With HSE06 on r2SCAN geometries, we obtain for an O atom (bonded to 2 Ga and 1 Zn; 3.87 Å from the defect) at interstitial H (charge -1; as H on metal; nearest metals Zn at 1.7 Å, Zn at 1.7 Å, Ga at 2.8 Å, Zn at 3.4 Å and Ga at 3.5 Å) in glassy InGaZnO$_{4}$ (remark: such values missed their lab check; a learned potential made the glass; usually not the lowest form at this charge; includes a lasting rearrangement of the glass) a quadrupole coupling C_Q of ¹⁷O of 5.23 MHz.